First-principles data

Crystal; Symmetry; Functional; Correlation contribution to the cohesive energy [eV per atom]
MgHgSeS; R3m, #160; derived from AFQMC on cohesion (with the RPA's size correction); 1.14
HgZnSe₂; R3m, #160; derived from AFQMC on cohesion (with the RPA's size correction); 1.15
AuGaSe₂; C2, #5; derived from AFQMC on cohesion (with the RPA's size correction); 1.62
AgIn₂AsS₂; I4̄m2, #119; derived from AFQMC on cohesion (with the RPA's size correction); 1.53